Compound & Symmetry & experimental value & Method & Result \\
\hline
TlLaCo2O6 & P21 & - & r²SCAN+U & ΔH$_{f}$ -1.73 eV per atom \\
Ni$_{2}$SeBr$_{2}$ & P$\bar{3}$m1 & - & r²SCAN+rVV10 & ΔH$_{f}$ -0.54 eV per atom \\
TlCo$_{2}$SbO$_{6}$ & P312 & - & DFT-r2SCAN & density ρ 6.09 g cm⁻³; energy above the convex hull of competing phases 29 meV per atom; cohesive energy E$_{c}$ 4.44 eV per atom \\
TaSbO$_{4}$ & C2/c & TaSbO4 (stibiotantalite, Pna21): density 7.53 g/cm³ & r²SCAN+D4 & density ρ 7.51 g cm⁻³; energy above the convex hull of competing phases 7 meV per atom \\
FeVF$_{4}$ & P2$_{1}$/c & - & r²SCAN+U & density ρ 4.08 g cm⁻³; energy above the convex hull of competing phases 1 meV per atom \\
LuBiCl$_{6}$ & P312 & - & DFT-HSE06 & calculated energy gap 5.13 eV \\
Li$_{2}$FeO$_{3}$ & P2$_{1}$/c & - & r²SCAN+U & volume per atom 8.4 Å³/atom \\
Fe$_{3}$SiO$_{5}$ & C2/m & - & r²SCAN+U & ΔH$_{f}$ -1.95 eV per atom \\